Simulation summary

Formula & Space group & Functional & Remark & ΔH$_f$ [eV per atom] & observed \\
\hline
RbAlPH & P6$_3$mc, No. 186 & HSE06 & - & -0.54 & - \\
GaAlTeSSe & P1 & LDA & doubtful: it includes the strain energy of another functional's geometry & -0.61 & - \\
B2 WMo & Pm-3m & PBEsol & - & -0.01 & - \\
Mo2C & P-31m & TM & - & -0.18 & Mo2C (β, hexagonal, P63/mmc): formation enthalpy = -0.159 eV/atom (298 K) \\
Mg$_6$GaSn & P4/mmm, No. 123 & LDA & - & -0.08 & - \\
Hf$_2$SiN & P6$_3$/mmc, No. 194 & SevenNet-0 (machine-learned potential) & - & -1.22 & - \\
Rb$_2$AcYTe$_4$ & P2/m, No. 10 & PBEsol+SOC & doubtful: it includes the strain energy of another functional's geometry & -1.38 & - \\
MgNbVO2F8 & Cm & r²SCAN+D3(BJ) & - & -3.21 & - \\
Li3SbSe4 & I-42m & vdW-DF3-opt2 & - & -0.76 & - \\
NaSbO$_2$ (sodium antimonite) & C2/c, No. 15 & LAK & doubtful: it includes the strain energy of another functional's geometry & -1.73 & - \\
NaKAuAs & Ama2, No. 40 & PET-MAD-S 1.6 (machine-learned potential) & - & -0.58 & - \\
HfZrS$_2$Te$_2$ & P3m1, No. 156 & optPBE-vdW & - & -1.30 & - \\
Ag$_4$Sc & I4/m, No. 87 & PET-MAD-S 1.6 (machine-learned potential) & - & -0.19 & - \\
ZrNbVN$_3$ & P$\bar{3}$m1, No. 164 & PBEsol & - & -1.39 & - \\
MgZrIrRh & F$\bar{4}$3m, No. 216 & r2SCAN & - & -0.86 & - \\
KLiGa$_2$S$_4$ & I$\bar{4}$, No. 82 & PET-OMAD-S (machine-learned potential) & - & -0.97 & - \\
Ir2CuAl & Fm-3m & PBEsol & - & -0.34 & - \\
Mg$_2$Ge$_2$AsP$_3$ & C2, No. 5 & r2SCAN & - & -0.39 & - \\
BaMg$_3$ & Pmmm, No. 47 & HSE06 & doubtful: it includes the strain energy of another functional's geometry & 0.03 & - \\
Ga2AlAsP4 & Amm2 & LDA & doubtful: it includes the strain energy of another functional's geometry & -0.17 & - \\
Ga$_2$Al$_2$P$_3$N & P3m1, No. 156 & r2SCAN & - & -0.51 & - \\
Zr$_3$IrZnNiAl$_3$ & P$\bar{6}$, No. 174 & HSE06 & - & -0.78 & - \\
Zn4SSeTe2 & R3m & HSE06 & - & -0.72 & - \\
Rh$_6$Cu$_3$Sn$_2$Si & Immm, No. 71 & PET-OMat-S (machine-learned potential) & - & -0.41 & - \\